{"compound": "Pd8Sb2Si", "space_group": "#12", "method": "r2SCAN", "C46 [GPa]": -1.6}